Compound  Symmetry  Theory  Modulus of elasticity in shear [GPa]  Elastic modulus [GPa]
Ir3InS6  P2, #3  r²SCAN  76.8  196